| Crystal | Case | Method | Remark | Result |
|---|---|---|---|---|
| cyclo[C(CH2)CCCHCH(O)] surface species on iridium (100) | - | rev-vdW-DF2 | - | Bader net charge Q_ads -0.93 e; adsorption-induced work function change at a coverage of one adsorbate per 1.19 nm² -0.60 eV; harmonic ν_max of the adsorbate 3071 cm⁻¹ |
| SiH2I2* dissociation into SiHI2* and H* on Si-terminated TaSi2(10-12) with 15.7 preadsorbed F atoms per nm² | cell cross-section 1.53 nm^2 | optB88-vdW//rev-vdW-DF2 | the same calculation in rev-vdW-DF2 missed its lab check on clean surfaces' barriers; the layer has a lower arrangement that the search missed; the surface itself rearranges; the layer rearranges into a lower form than its reference; the search may have missed a lower arrangement of the layer; may include a further rebuilding of the surface; it binds differently on the clean surface; the clean surface's value is doubtful | ETS(covered) − ETS(clean), both relative to the gas phase 1.45 eV |
| alpha-aluminium oxide | C_Al–Vac_O, total magnetic moment 0 μB for q = +1 and 1 μB for q = 0, metastable configuration at q = +1 | r2SCAN | it has rearranged away from the named sites; one charge is never the lowest (negative U); such barriers missed their lab check, and real ones can be far lower | height of the crossing point above the initial-state minimum in the configuration coordinate diagram, electron capture at q = +1 0.90 eV; Eb (Marcus), electron capture, q = +1 0.88 eV; classical barrier for hole capture at charge state 0 (configuration-coordinate diagram) 0.40 eV; Marcus barrier for valence-band hole capture by the 0 charge state 0.27 eV |
| atomic N adsorbed on Rh(111) precovered with 1.3 hfac per nm² | 1.57 nm² cell, hfac: hexafluoroacetylacetonate | rev-vdW-DF2 | - | shortest N-Rh distance (adsorbate N, surface Rh) 1.89 angstrom |